[HISS+SOC] tetragonal SrMgHfPt2 (100) (No. 119), 8.7-Å-thick slab: vacuum work function = 3.31 eV
[DFT-HSE06] rhombohedral Cu7Al6 (10-11) (No. 166), 4.1-Å-thick slab: vacuum work function = 4.35 eV
[MGGAC] Ti3V, (110) surface slab, around 11 Å in thickness: vacuum work function = 3.36 eV
[DFT-PBEsol] Fe6SiGe2 (P-62m), (10-10) surface, 11.2 Å film: vacuum work function = 4.74 eV